Calculated properties

| crystal | space group | case | theory | remark | static relative permittivity |
|---|---|---|---|---|---|
| Cl2 I1 Li1 | #194 | - | PBEsol | doubtful | 12.0 |
| Cu1 N2 P1 | #122 | -2.4% uniaxial strain parallel to [001] | PBEsol | - | 11.0 |
| wurtzite magnesium selenide | - | +2% biaxial strain in (0001), no Poisson relaxation | r²SCAN+D3(BJ)-ATM | - | 7.0 |
| Sr2GeO4 | Ama2 | - | PBEsol | - | 13.5 |
| Bi2 Ga1 S6 Sc1 | #6 | - | r2SCAN | - | 41.3 |
| Al1 K1 O4 Sn1 | #82 | - | PBEsol | - | 6.6 |
| Br3 Cs1 K2 | #71 | - | PBEsol | - | 6.4 |
| Al1 Ga3 S2 Se4 | #8 | - | r2SCAN | - | 7.4 |